DFT results

When tetragonal Mg2HgCdS4 (I-42m, No. 121) is calculated with DFT-HSE06, the calculated band gap Eg is 2.62 eV.
When orthorhombic Ca4AsCl5 (Cmmm, No. 65) is calculated with r²SCANh, the calculated band gap Eg is 2.78 eV.
We ran DFT-r2SCAN on K2GeSi6O15 (P-1) and found that its calculated band gap Eg is 5.28 eV.
When orthorhombic Cs2PdAs2 (Cmcm, No. 63) is calculated with DFT-HSE06, the calculated band gap Eg is 1.41 eV.